{"formula": "V2OF5", "sg": "P1", "xc": "r2SCAN+U", "B/G": 0.66, "speed of sound (longitudinal) [km s⁻¹]": 4.90, "transverse speed of sound [km s⁻¹]": 3.47, "average elastic wave velocity vm [km s⁻¹]": 3.76, "θD [K]": 481, "minimum lattice thermal conductivity [W/(m K)]": 1.2}
{"formula": "orthorhombic TmNiAl2", "sg": "Cmcm", "xc": "r²SCAN", "remark": "metallic, and in good metals electrons carry most of the heat", "B/G": 1.55, "speed of sound (longitudinal) [km s⁻¹]": 5.31, "transverse speed of sound [km s⁻¹]": 3.13, "average elastic wave velocity vm [km s⁻¹]": 3.47, "θD [K]": 401, "minimum lattice thermal conductivity [W/(m K)]": 0.97}
{"formula": "monoclinic Rb3K2IO6", "sg": "C2/m", "xc": "r²SCAN", "B/G": 2.15, "speed of sound (longitudinal) [km s⁻¹]": 3.95, "transverse speed of sound [km s⁻¹]": 2.11, "average elastic wave velocity vm [km s⁻¹]": 2.36, "θD [K]": 266, "minimum lattice thermal conductivity [W/(m K)]": 0.65}
{"formula": "monoclinic BaCaCrF7", "sg": "P2/c", "xc": "r2SCAN+U", "B/G": 2.31, "speed of sound (longitudinal) [km s⁻¹]": 4.88, "transverse speed of sound [km s⁻¹]": 2.55, "average elastic wave velocity vm [km s⁻¹]": 2.86, "θD [K]": 353, "minimum lattice thermal conductivity [W/(m K)]": 0.96}
{"formula": "pyrite-type RhSe2", "sg": "Pa-3", "xc": "r²SCAN", "remark": "metallic, and in good metals electrons carry most of the heat", "B/G": 2.22, "speed of sound (longitudinal) [km s⁻¹]": 5.02, "transverse speed of sound [km s⁻¹]": 2.66, "average elastic wave velocity vm [km s⁻¹]": 2.97, "θD [K]": 335, "minimum lattice thermal conductivity [W/(m K)]": 0.82}
{"formula": "monoclinic Sm2NiMnO6", "sg": "P2_1/c", "xc": "r2SCAN+U", "B/G": 2.13, "speed of sound (longitudinal) [km s⁻¹]": 6.33, "transverse speed of sound [km s⁻¹]": 3.40, "average elastic wave velocity vm [km s⁻¹]": 3.80, "θD [K]": 505, "minimum lattice thermal conductivity [W/(m K)]": 1.5}
{"formula": "tetragonal ScTi4Co5", "sg": "P4/mmm", "xc": "r²SCAN", "remark": "metallic, and in good metals electrons carry most of the heat", "B/G": 1.70, "speed of sound (longitudinal) [km s⁻¹]": 6.38, "transverse speed of sound [km s⁻¹]": 3.66, "average elastic wave velocity vm [km s⁻¹]": 4.07, "θD [K]": 505, "minimum lattice thermal conductivity [W/(m K)]": 1.3}
{"formula": "orthorhombic Rb2CuBr3", "sg": "Pnma", "xc": "r2SCAN+rVV10", "B/G": 2.05, "speed of sound (longitudinal) [km s⁻¹]": 2.82, "transverse speed of sound [km s⁻¹]": 1.54, "average elastic wave velocity vm [km s⁻¹]": 1.71, "θD [K]": 161, "minimum lattice thermal conductivity [W/(m K)]": 0.33}